Simulation summary

Crystal, Space group, Case, Functional, Remark, Result
zinc blende CdSe, "F-43m, No. 216", [001] axis strained uniaxially by +1.5%, bond-order (force field), -, wavenumber of the lowest-lying optical phonon at the Brillouin zone centre (negative if imaginary) 224.9 1/cm
trigonal ordered Ga0.5Sc0.5N, "P3m1, No. 156", constrained to the GaAlN2 lattice, DFT-PBE, -, wavenumber of the lowest-lying optical phonon at the Brillouin zone centre (negative if imaginary) 116.8 1/cm
cuprite Cu2O, -, "+4.5% [110] uniaxial strain, lateral dimensions fixed", DFT-PBE, -, wavenumber of the lowest-lying optical phonon at the Brillouin zone centre (negative if imaginary) 74.25 1/cm
MoSnS4, P-6m2, -, PBE+D3(BJ), -, wavenumber of the lowest-lying optical phonon at the Brillouin zone centre (negative if imaginary) 36.84 1/cm
Ba2ZrTiO6, P4mm, -, DFT-PBEsol, -, "wavenumber of the lowest-lying optical phonon at the Brillouin zone centre (negative if imaginary) 89.94 1/cm; mean clamped-ion dielectric constant 5.365; n_avg (long-wavelength limit, mean over directions) 2.316; optical birefringence (extraordinary minus ordinary) -0.089"
tetragonal Co2ThGe2, "P4/nmm, No. 129", -, SevenNet-0 (machine-learned potential), -, wavenumber of the lowest-lying optical phonon at the Brillouin zone centre (negative if imaginary) 52.51 1/cm
InScSi2O7, C2, -, SevenNet-l3i5 (machine-learned potential), -, wavenumber of the lowest-lying optical phonon at the Brillouin zone centre (negative if imaginary) 120.6 1/cm
rutile SnO2, "P4_2/mnm, No. 136", [001] axis strained uniaxially by +0.8%, optB88-vdW, -, wavenumber of the lowest-lying optical phonon at the Brillouin zone centre (negative if imaginary) -74.38 1/cm
MoSi2-type Pd2Hf, -, under biaxial strain of +1.6% in the (001) plane, PET-OMAD-S (machine-learned potential), -, wavenumber of the lowest-lying optical phonon at the Brillouin zone centre (negative if imaginary) 123.4 1/cm
trigonal Sr2SiMnO6, "P-3m1, No. 164", -, DFT-PBEsol, not the ground state, wavenumber of the lowest-lying optical phonon at the Brillouin zone centre (negative if imaginary) -55.81 1/cm
ZrCuP, P-62m, -, SevenNet-l3i5 (machine-learned potential), -, wavenumber of the lowest-lying optical phonon at the Brillouin zone centre (negative if imaginary) 99.09 1/cm
α-LiAlO2, R-3m, -, CHGNet 0.3.0+D3(BJ) (machine-learned potential), -, wavenumber of the lowest-lying optical phonon at the Brillouin zone centre (negative if imaginary) 282.5 1/cm
tetragonal Al3AsSb2, "I-4m2, No. 119", -, WC, -, wavenumber of the lowest-lying optical phonon at the Brillouin zone centre (negative if imaginary) 59.55 1/cm
MnP-type NiSi, "Pnma, No. 62", [001] axis strained uniaxially by -1.2%, DFT-PBE, -, wavenumber of the lowest-lying optical phonon at the Brillouin zone centre (negative if imaginary) 150.0 1/cm
tetragonal WMgSr2O6, -, "+2% (001) biaxial strain, out-of-plane dimension fixed", DFT-r2SCAN, -, wavenumber of the lowest-lying optical phonon at the Brillouin zone centre (negative if imaginary) -50.83 1/cm
trigonal Cd2CaAs2, "P-3m1, No. 164", under biaxial strain of -1.5% in the (0001) plane, MACE-MPA-0 (machine-learned potential), -, wavenumber of the lowest-lying optical phonon at the Brillouin zone centre (negative if imaginary) 62.43 1/cm